DFT results

r2SCAN+U predicts that CeSrNaBr6 [P-31c, no. 163] has a Ce local moment of 1.01 μ_B. r2SCAN+U predicts that Li2CeYF8 [I-4] has a Ce local moment of 0.95 μ_B. r2SCAN gives CoFeHf2 [P4/mmm, no. 123] a Hf local moment of -0.27 μ_B, a Fe local moment of 1.16 μ_B and a Co local moment of 1.28 μ_B. r2SCAN+U+rVV10 predicts that MgNi3F8 [R-3m] has a Ni local moment of 1.75 μ_B. r2SCAN+rVV10 gives Bi2IrBa6 [P21/c, no. 14] an Ir local moment of -0.04 μ_B. r2SCAN gives MnCo5Se8 [F-43m, no. 216] a Mn local moment of 3.94 μ_B. r2SCAN gives Al2PtNi2CoMn2 [P-4m2, no. 115] a Mn local moment of 3.61 μ_B, a Co local moment of 1.52 μ_B, a Pt local moment of 0.24 μ_B and an Al local moment of -0.05 μ_B. r2SCAN+U predicts that PuInSrCl6 [P-31c, no. 163] has a Pu local moment of 4.72 μ_B.